DFT results

According to LDA, SrCuMnTe3 (space group P21/m) (remark: doubtful: it includes the strain energy of another functional's geometry) has a formation energy of -0.47 eV per atom.